Calculated properties

crystal & symmetry & case & functional & remark & result \\
\hline
m-HfO$_{2}$ (100) slab in vacuum (P21/c, 4 cation layers) & - & clean slab & one-shot HSE06 on r2SCAN+rVV10 orbitals and geometries & not checked against measurements; the k-mesh can miss a band edge & mean IE of the two faces 8.31 eV; mean of the top- and bottom-surface EAs 2.92 eV; computed E$_{g}$ (counting any surface states) 5.38 eV \\
beta-Ga$_{2}$O$_{3}$ & C2/m & $\mathrm{W_{Ga}}$, 6-fold O-coordinated Ga site, mean distance 2.00 Å, total magnetic moment 0 μB for q = +3 and 1 μB for q = +2 & HISS & from an extrapolated curve; such barriers missed their lab check, and real ones can be far lower & classical electron capture barrier at charge +3 from the configuration coordinate diagram 0.66 eV \\